Computed values

r²SCAN run on Rh3Nb on amorphous HfO2 (remark: a learned potential made the glass) finished: work function of the parted electrode = 4.418 eV, unrelaxed work of separation = 2.064 J/m²